Simulation summary

tetragonal Ti₄AuIn₃ intermetallic [P4/mmm, no. 123], (110) facet, 8.3 Å film by r²SCAN => E_surf 1.41 J m-2
RbKCaH4 [I4mm], (100) surface, 6.6 Å film by LDA (remark: doubtful: it includes the strain energy of another functional's geometry) => E_surf 0.38 J m-2
Sc6CN2 [C2/m], (100) surface, 6.9 Å film by LDA (remark: doubtful: it includes the strain energy of another functional's geometry) => E_surf 1.45 J m-2
tetragonal Li₄OBr₂(100) surface [I4/mmm, no. 139], 7.8 Å film by PET-OMat-S (machine-learned potential) => E_surf 0.31 J m-2
cubic Rb₂KRhF₆ (rubidium potassium rhodium fluoride) [Fm3̄m, no. 225], (110) facet, 12.6 Å film by r²SCAN+D3(BJ) => E_surf 0.46 J m-2
monoclinic VAu intermetallic [P2₁/m, no. 11], (010) facet, 5.5 Å film by r²SCAN+SOC => E_surf 1.45 J m-2
hexagonal YIrBi intermetallic [P6̄2m, no. 189], (101̄0) facet, 13.1 Å film by vdW-DF-cx (remark: doubtful: it includes the strain energy of another functional's geometry) => E_surf 1.35 J m-2
rhombohedral SnGe₃S₂Se₂(112̄0) surface [R3m, no. 160], 3.9 Å film by r²SCAN (remark: doubtful: it includes the strain energy of another functional's geometry) => E_surf 0.09 J m-2
Ti3Sn2N5 [C2/m], (100) surface, 5.0 Å film by r²SCAN (remark: doubtful: it includes the strain energy of another functional's geometry) => E_surf 0.04 J m-2
monoclinic YFeF₆ (yttrium iron fluoride) [C2/m, no. 12], (100) facet, 13.1 Å film by SevenNet-0 (machine-learned potential) => E_surf 0.86 J m-2
FeCoPd2 [I4/mmm], (100) surface, 5.6 Å film by PET-OMat-S (machine-learned potential) => E_surf 1.86 J m-2
tetragonal ScRhAu₂ intermetallic [I4/mmm, no. 139], (100) facet, 9.7 Å film by r²SCAN+SOC (remark: doubtful: it includes the strain energy of another functional's geometry) => E_surf 1.81 J m-2